zinc oxide, Cu<sub>Zn</sub>–V<sub>Zn</sub> pair, 0 charge state, S = 3/2, symmetry close to C1; r2SCAN on HSE06 geometries (remark: another electronic state than HSE06's; sensitive to the k-mesh); total net spin on copper atoms 0.90 electrons; total net spin on oxygen atoms 1.94 electrons; total net spin on zinc atoms 0.16 electrons
reaction tmeda* → CH3N(CH3)CH2CHN(CH3)CH3* + H* on Ni(111), tmeda: tetramethylethylenediamine; harmonic transition-state theory on rev-vdW-DF2 (remark: this method missed its lab check on barriers); log10 k<sub>fwd</sub> (s⁻¹) at 200 °C 9.8; log10 k<sub>fwd</sub> (s⁻¹) at 300 °C 10.6; log10 k<sub>fwd</sub> (s⁻¹) at 400 °C 11.2; 300 °C reverse rate constant per site at unit coverages, log10(k/s⁻¹) 7.6; log10 of the reactive sticking coefficient at 300 °C 0.0
amorphous SiO<sub>2</sub> with an amorphous Al<sub>2</sub>O<sub>3</sub> overlayer, Al atom (bonded to 4 O at 1.74 to 1.77 Å; 5.4 Å into the amorphous Al2O3 from the interface) in a stack; HSE06 hybrid DFT (remark: one small model of the interface); IAO atomic charge of aluminum in the electronic ground state 1.34 e
In-Zn-O in the amorphous phase (In:Zn at. ratio 1:1), O atom (of a hydroxyl; neighbours Zn at 2.04 Å (which has 4 O), In at 2.21 Å (6 O), In at 2.25 Å (6 O); H at 1.008 Å; 1.01 Å from the defect) at interstitial H (charge +1; as a hydroxyl; nearest metals In at 2.3 Å, Zn at 2.5 Å, In at 2.6 Å, In at 2.6 Å and In at 2.9 Å), broadened by 1 eV, energy scale aligned to the experimental peak of ZnO; r2SCAN with half a core hole (remark: such values missed their lab check; a learned potential made the glass); photon energy at which the O K-edge absorption cross section first reaches 0.25 Mb 533.18 eV; center of gravity of the O K-edge absorption from 528 to 548 eV 539.72 eV; O K-edge XANES peak energy (peak 1 of 2) 534.9 eV; hν at the 2nd of 2 O K-edge absorption maxima 540.2 eV
Ni–Zr pair (neutral atoms, isolated), lowest electronic state found, relative to the separated-atom limit; scalar-relativistic MP2 (remark: not checked against measurements); V(r = 0.7 Å) 538.4 eV; V(r = 0.8 Å) 298.8 eV; V(r = 1.2 Å) 33.97 eV
Mo((CH3)3CN)2 adsorbed on Si-terminated hexagonal MoSi2(10-11); optB88-vdW//rev-vdW-DF2 (remark: the same calculation in rev-vdW-DF2 missed its lab check); formation energy relative to Mo(s), CH<sub>4</sub>(g), NH<sub>3</sub>(g) and H<sub>2</sub>(g) 4.17 eV
clean Ru(0001), reaction Hf(MeCp)2Me(OMe) → Hf(MeCp)2(OMe)* + Me* (Hf(MeCp)2Me(OMe) = methoxo(methyl)bis(methylcyclopentadienyl)hafnium) at a full inhibitor layer of butanethiol (bound by BuSH → C4H9S* + ½ H2; 5.7 per nm²), 10 Pa gas pressure, 1.57 nm² cell; transition-state theory on rev-vdW-DF2//r2SCAN+rVV10 (remark: not checked against measurements; a surface atom is drawn up, over an unknown barrier; from a constrained structure, not a true saddle; the final products' energy is unknown; the inhibitors move aside, over an unknown barrier; with estimated vibrations); log10(r<sub>net</sub> / s⁻¹) per site at 150 °C, competing reactions neglected -79.0; log10(r<sub>net</sub> / s⁻¹) per site at 250 °C, competing reactions neglected -64.8; log10(r<sub>net</sub> / s⁻¹) per site at 350 °C, competing reactions neglected -55.1
the reaction W(CO)6* → W(CO)5* + CO* on W(110); rev-vdW-DF2 (remark: this method puts whole depositions too far uphill); reaction energy with each species adsorbed separately -5.83 eV
anatase TiO<sub>2</sub> supercell of 12 formula units with 2 Ti replaced by Bi and 1 O vacancy, energetically preferred among sampled configurations, mechanically free, P1 structure, axes a ≤ b of the anatase parent cell; GGA-PBEsol (remark: not checked against measurements; the anatase cell is partly reconstructed; includes local shifts around the defects); mean polar displacement Δ_Ti along a 0.037 Å; average polar displacement of Ti along b 0.017 Å; avg. Ti polar shift ∥ c 0.003 Å; ionic polarisation using formal charges 12.6 μC cm⁻²
Sr(C5Me5)2 adsorbed on α-cristobalite SiO2(101) with 4.9 single silanols per nm², coverage 0.61 per nm², intact; HSE06-D3//r2SCAN+rVV10 (remark: the same calculation in r2SCAN+rVV10 missed its lab check; at best metastable, as a reacted form is lower in r2SCAN+rVV10); adsorption energy E<sub>ads</sub> (negative = exothermic) -1.35 eV
vanadium trialuminide in I4/mmm, C<sub>i</sub>, D0₂₂ phase; LAK + defect scattering theory (remark: not checked against measurements; only the initial slope, as a whole at.% may add far less; may not be converged with the cell's size; may not be converged with the k-points); orientationally averaged specific residual resistivity (dilute limit) 135 μΩ cm per at.%
Mo(CH<sub>3</sub>)Cl<sub>4</sub>* → MoCl<sub>4</sub>* + CH<sub>3</sub>* on Mo(321); r2SCAN+rVV10//rev-vdW-DF2 (remark: this method puts whole depositions too far uphill); reaction energy with each species adsorbed separately -1.38 eV
bixbyite indium(III) oxide in Ia-3, C<sub>O</sub>, charge state +4, off-site C (interstitial–vacancy-like), free-carrier scattering neglected, defect concentration 1×10²⁰ cm⁻³; r2SCAN + T-matrix and Boltzmann transport (remark: this method missed its lab check on dopants that give free carriers; the defect's scattering is probably a little low; the change in the bonds probably reaches beyond the atoms calculated; rough, as an atom is too loosely held to be harmonic); mean inverse phonon lifetime at 0.5 THz from defect-induced force-constant changes alone 0.33 ns⁻¹; mean inverse phonon lifetime at 1 THz from defect-induced force-constant changes alone 5.6 ns⁻¹; mean inverse phonon lifetime at 1.5 THz from defect-induced force-constant changes alone 31 ns⁻¹; mean inverse phonon lifetime at 2 THz from defect-induced force-constant changes alone 120 ns⁻¹; mean inverse phonon lifetime at 3 THz from defect-induced force-constant changes alone 170 ns⁻¹; mean inverse phonon lifetime at 4 THz from defect-induced force-constant changes alone 150 ns⁻¹
gas-phase reaction TaCl4(NHiPr) → TaCl4 + NHiPr; ωB97M-V//PBE0-D3(BJ) (remark: not checked against measurements); DH_298 (bond dissociation enthalpy) 328.5 kJ mol⁻¹; ΔG<sub>r</sub> at 298 K and 1 bar 271 kJ mol⁻¹; ΔG<sub>r</sub> at 500 K and 1 bar 231 kJ mol⁻¹; ΔG<sub>r</sub> at 700 K and 1 bar 191 kJ mol⁻¹
boron-doped wurtzite AlN (4.17% of cation sites), (0001) thin film, in-plane biaxial strain -3%, one Al<sub>46</sub>B<sub>2</sub>N<sub>48</sub> quasirandom supercell, homogeneous ferroelectric switching along the path through the planar h-BN-like configuration; r2SCAN+rVV10; volume per cation site at the transition state 18.53 Å^3; saddle-point c/a ratio 1.601; theoretical bandgap (at the transition state) 4.49 eV
β-silicon nitride, Mg<sub>Si</sub>–O<sub>N</sub> pair, charge q = -1, host site N (CN 3, d(N–Si) = 1.73 Å); r2SCAN meta-GGA; Bader charge of one Si atom 2.2 Å from the defect center 3.11 e; Bader charge of one Si atom 2.3 Å from the defect center 3.11 e; N Bader charge (mean of 3 atoms, 2.4 Å from defect centre) -2.29 e; Bader charge of one N atom 2.7 Å from the defect center -2.32 e; N Bader charge (mean of 2 atoms, 3.0 Å from defect centre) -2.31 e; N Bader charge (mean of 2 atoms, 3.1 Å from defect centre) -2.31 e
zinc-blende GaAs in F-43m, O on As's site, charge +1, no free-carrier scattering, 1e20 defects/cm³; PBEsol (partly with r2SCAN force constants) + T-matrix and Boltzmann transport (remark: the same calculation in r2SCAN missed its lab check on dopants that give free carriers; the defect's scattering is probably a little low); κ<sub>L</sub> at 200 K 23.6 W m⁻¹ K⁻¹; κ<sub>L</sub> at 400 K 14.0 W m⁻¹ K⁻¹; κ<sub>L</sub> at 600 K 9.99 W m⁻¹ K⁻¹
decomposition of chemisorbed or physisorbed NH<sub>2</sub>NH to surface-bound NH<sub>2</sub>N and H on Hf/N-terminated HfN(100); RPBE//rev-vdW-DF2 (remark: not checked against measurements; the program warned about an electronic state); reaction energy with each species adsorbed separately 0.57 eV
zinc-blende Ge<sub>0.5</sub>Si<sub>0.5</sub> in F-43m, Be<sub>Ge</sub>, ordered host, 1×10²⁰ defects per cm³ in charge state -2, excluding free-carrier scattering; PBEsol (partly with r2SCAN force constants) + T-matrix and Boltzmann transport (remark: the same calculation in r2SCAN missed its lab check on dopants that give free carriers; from a small supercell, whose images affect the defect strongly; the real, disordered material conducts heat much less well); phonon thermal conductivity at 300 K with mean free paths limited to 20 nm by boundary scattering 7.86 W m⁻¹ K⁻¹; phonon thermal conductivity at 300 K with mean free paths limited to 100 nm by boundary scattering 17.7 W m⁻¹ K⁻¹; phonon thermal conductivity at 300 K with mean free paths limited to 1000 nm by boundary scattering 37.7 W m⁻¹ K⁻¹
an isolated pair of neutral Ne and Rb atoms, lowest electronic state found, relative to the separate atoms; scalar-relativistic PBE0 (remark: not checked against measurements); V(r = 0.2 Å) 7137.8 eV; V(r = 0.25 Å) 4508.0 eV; V(r = 0.3 Å) 2960.8 eV; V(r = 0.35 Å) 2016.9 eV; V(r = 0.4 Å) 1423.9 eV; V(r = 0.45 Å) 1039.8 eV
COS on the 2×1 reconstructed Si(100) surface terminated by one Cl per dimer atom, intact molecule, surface coverage 0.85 nm^-2; r2SCAN+rVV10 (remark: not checked against measurements); adsorption energy E<sub>ads</sub> (negative = exothermic) -0.17 eV
wurtzite GaN with Y on 25% of the cation sites, stress-free, one quasi-random Ga36Y12N48 cell, lowest unconstrained path found for polarization reversal in 48 formula units; r2SCAN+rVV10; volume per cation site at the transition state 26.13 Å^3; saddle-point c/a ratio 1.602; theoretical bandgap (at the transition state) 1.87 eV
aluminum nitride, Cr<sub>Al</sub>, charge state +1, 2 unpaired electrons, free-carrier scattering neglected, directionally averaged; r2SCAN + T-matrix and Boltzmann transport (remark: this method missed its lab check on dopants that give free carriers; the defect's scattering is probably a little low; leaves out scattering by the defect's spin or reorientation); lattice thermal conductivity (LTC) with 1 × 10^17 defects/cm^3 at T = 300 K 344 W m⁻¹ K⁻¹; κ<sub>lat</sub>(300 K) at a defect concentration of 1×10¹⁸ cm⁻³ 341 W m⁻¹ K⁻¹; lattice thermal conductivity at 300 K for a defect concentration of 1 × 10¹⁹ cm⁻³ 314 W m⁻¹ K⁻¹; lattice heat conductivity for 1 × 10²⁰ defects per cubic centimetre at 300 K 210 W m⁻¹ K⁻¹; k<sub>L</sub> (300 K, defect conc. 1e21 cm⁻³) 88.9 W m⁻¹ K⁻¹
In-Zn-O in the amorphous phase (In:Zn at. ratio 5:1), O atom (bonded to 3 In at 2.08 to 2.11 Å), defect-free quenched configuration #2; HSE06 on r2SCAN geometries (remark: such values missed their lab check; a learned potential made the glass); electric quadrupole coupling constant C_Q of the O-17 nucleus 4.94 MHz